First-principles data

amorphous InGaZnO4 (cooled at 3 K/ps), O atom (bonded to 3 In and 1 Ga; 3.13 Å from the defect) at an O vacancy holding two H (charge +2; as one H on metal and a hydroxyl; the missing O was bonded to 2 In and 1 Zn; nearest metals In at 2.1 Å, Zn at 2.1 Å, In at 2.2 Å, Ga at 2.9 Å and Zn at 3.4 Å)
functional: HSE06 on r2SCAN geometries
remark: such values missed their lab check; a learned potential made the glass
quadrupole coupling C_Q of ¹⁷O: 2.19 MHz

amorphous In-Ga-Zn oxide (In:Ga:Zn = 1:3:6), O atom (neighbours Zn at 1.88 Å (which has 4 O), Zn at 1.97 Å (5 O), Zn at 2.01 Å (4 O), Ga at 2.15 Å (5 O); 3.74 Å from the defect) at interstitial H (charge -1; as H on metal; nearest metals Zn at 1.6 Å, Zn at 1.7 Å, Zn at 2.7 Å, Zn at 3.0 Å and Zn at 3.0 Å)
functional: HSE06 on r2SCAN geometries
remark: such values missed their lab check; a learned potential made the glass; usually not the lowest form at this charge
quadrupole coupling C_Q of ¹⁷O: 2.80 MHz
field-gradient asymmetry η: 0.76

a-In-Zn-O (cation ratio In:Zn = 2:1), O atom (bonded to 2 In and 2 Zn; 2.51 Å from the defect) at an O vacancy holding one H (charge +1; as H on metal; the missing O was bonded to 3 In and 1 Zn; nearest metals Zn at 1.8 Å, In at 2.1 Å, In at 2.3 Å, In at 2.6 Å and In at 3.4 Å)
functional: HSE06 on r2SCAN geometries
remark: such values missed their lab check; a learned potential made the glass
quadrupole coupling C_Q of ¹⁷O: 3.43 MHz

In-Ga-Zn oxide (amorphous, 3:1:2 metal atomic ratio), O atom (bonded to 1 In, 2 Ga and 1 Zn at 1.94 to 2.19 Å), quenched, defect-free, sample ID 2
functional: HSE06 on r2SCAN geometries
remark: such values missed their lab check; a learned potential made the glass
quadrupole coupling C_Q of ¹⁷O: -3.32 MHz

In-Ga-Zn oxide (amorphous, 2:1:1 metal atomic ratio), O atom (bonded to 3 In; 3.49 Å from the defect) at an O vacancy (charge 0; the missing O was bonded to 2 In and 2 Zn; nearest metals Zn at 1.6 Å, In at 1.9 Å, In at 2.2 Å, Zn at 2.4 Å and In at 3.5 Å)
functional: LAK on r2SCAN geometries
remark: such values missed their lab check; a learned potential made the glass
quadrupole coupling C_Q of ¹⁷O: 4.07 MHz

In-Ga-Zn oxide (amorphous, 2:1:2 metal atomic ratio), O atom (bonded to 2 In and 1 Ga; 3.25 Å from the defect) at an O vacancy holding one H (charge +1; as H on metal; the missing O was bonded to 2 In, 1 Ga and 1 Zn; nearest metals Zn at 1.9 Å, In at 2.2 Å, Ga at 2.4 Å, In at 2.6 Å and Zn at 3.1 Å)
functional: LAK on r2SCAN geometries
remark: such values missed their lab check; a learned potential made the glass
quadrupole coupling C_Q of ¹⁷O: 4.90 MHz

non-crystalline In2O3, O atom (bonded to 4 In; 3.79 Å from the defect) at an O vacancy holding two H (charge 0; as two H on metals; the missing O was bonded to 4 In; nearest metals In at 1.8 Å, In at 2.4 Å, In at 2.5 Å, In at 3.1 Å and In at 3.7 Å)
functional: DFT (r2SCAN)
remark: such values missed their lab check; a learned potential made the glass
quadrupole coupling C_Q of ¹⁷O: -2.71 MHz
field-gradient asymmetry η: 0.37

In-Ga-Zn oxide (amorphous, 1:3:2 metal atomic ratio), O atom (bonded to 3 In and 1 Ga; 3.89 Å from the defect) at an O vacancy holding one H (charge +1; as H on metal; the missing O was bonded to 1 In and 3 Ga; nearest metals Ga at 1.6 Å, Ga at 2.3 Å, In at 2.4 Å, Ga at 2.5 Å and Ga at 3.1 Å)
functional: DFT (r2SCAN)
remark: such values missed their lab check; a learned potential made the glass
quadrupole coupling C_Q of ¹⁷O: -2.61 MHz
field-gradient asymmetry η: 0.82

amorphous In-Ga oxide (In:Ga = 1:1), O atom (bonded to 2 In and 1 Ga; 2.93 Å from the defect) at an O vacancy holding one H (charge -1; as H on metal; the missing O was bonded to 1 In and 2 Ga; nearest metals Ga at 1.9 Å, Ga at 2.0 Å, In at 2.2 Å, In at 3.1 Å and Ga at 3.2 Å)
functional: HSE06 on r2SCAN geometries
remark: such values missed their lab check; a learned potential made the glass; it may ionize in a larger cell; metals trap two of the electrons, and in HSE06 such forms are almost never as stable as charge +1; the sign means little, as η is near 1
quadrupole coupling C_Q of ¹⁷O: 6.05 MHz

a-In-Ga-O (cation ratio In:Ga = 3:1), O atom (bonded to 3 In; 1.88 Å from the defect) at interstitial H (charge +1; as a hydroxyl; nearest metals Ga at 2.4 Å, In at 2.5 Å, Ga at 2.5 Å, In at 2.6 Å and In at 3.3 Å)
functional: LAK on r2SCAN geometries
remark: such values missed their lab check; a learned potential made the glass
quadrupole coupling C_Q of ¹⁷O: 3.58 MHz

amorphous In-Zn oxide (In:Zn = 1:2), O atom (bonded to 2 In and 2 Zn; 3.66 Å from the defect) at interstitial H (charge +1; as a hydroxyl; nearest metals Zn at 2.4 Å, Zn at 2.6 Å, Zn at 2.6 Å, Zn at 2.6 Å and Zn at 2.7 Å)
functional: DFT (r2SCAN)
remark: such values missed their lab check; a learned potential made the glass; the structure isn't a minimum in HSE06
quadrupole coupling C_Q of ¹⁷O: 1.22 MHz
field-gradient asymmetry η: 0.37